Crystal  Space group  Case  Functional  Result
Sb2Se  P-3m1, no. 164  -  optB88-vdW  calculated E_gap (HOMO-LUMO) 0.000 eV
MgMn2P2O8F2  P1, no. 1  neutral F vacancy defect (next to 1 Mg and 1 Mn), periodic cell with 30 atoms  r2SCAN meta-GGA  calculated E_gap (HOMO-LUMO) 0.160 eV
BaTiAs2O8  P-3, no. 147  Cl incorporated on the O sublattice (4-fold site), 1 out of 24  LC-ωPBE  calculated E_gap (HOMO-LUMO) 6.675 eV; net spin magnetic moment per cell 1 Bohr magnetons; max. atomic spin moment m_s 0.276 Bohr magnetons
Ga4Al2P3Sb3  Pm, no. 6  Si incorporated on the Ga sublattice (next to 1 P and 3 Sb), 1 out of 8  DFT (PBEsol)  calculated E_gap (HOMO-LUMO) 0.000 eV
ZrSe3  P21/m  Bi substituting for Se (site 3 of 3), 4.17% Bi  vdW-DF2  calculated E_gap (HOMO-LUMO) 0.000 eV
SrNi2F6  P-31m, no. 162  Cu incorporated on the Ni sublattice, 1 out of 6  HSE12s  calculated E_gap (HOMO-LUMO) 6.536 eV; net spin magnetic moment per cell 11 Bohr magnetons; max. atomic spin moment m_s 1.834 Bohr magnetons
BiInSb2Te6  P1, no. 1  neutral Sb vacancy defect (site 2 of 2), periodic cell with 30 atoms  HSE06+D3(BJ)  calculated E_gap (HOMO-LUMO) 0.000 eV
Ge8SSe6Te  P1, no. 1  -  DFT-LDA  calculated E_gap (HOMO-LUMO) 0.131 eV
UIrGa5  P4/mmm, no. 123  Si incorporated on the Ga sublattice (12-fold site), 1 out of 20  r²SCAN+D3(BJ)  calculated E_gap (HOMO-LUMO) 0.000 eV
CdSnPAs  P1, no. 1  Bi incorporated on the P sublattice, 1 out of 10  DFT (PBEsol)  calculated E_gap (HOMO-LUMO) 0.000 eV
ZrTi3Te8  -  sheet  WC  calculated E_gap (HOMO-LUMO) 0.000 eV
In2Al5As6Sb  R3m, no. 160  -  DFT (PBEsol)  calculated E_gap (HOMO-LUMO) 0.000 eV
Sn6SiO8  I-4m2, no. 119  Ru incorporated on the Sn sublattice, 1 out of 12  DFT (PBEsol)  calculated E_gap (HOMO-LUMO) 0.000 eV
In4Ga2PAs5  P1, no. 1  Sn incorporated on the In sublattice (site 1 of 4), 1 out of 12  DFT (PBEsol)  calculated E_gap (HOMO-LUMO) 0.000 eV
K3H2GeNO3  P-1, no. 2  neutral H vacancy defect (site 2 of 2), periodic cell with 40 atoms  BEEF-vdW  calculated E_gap (HOMO-LUMO) 0.977 eV
Mg8SiSn3  Pm-3m, no. 221  Ga incorporated on the Sn sublattice, 1 out of 6  HSE06 hybrid DFT  calculated E_gap (HOMO-LUMO) 0.000 eV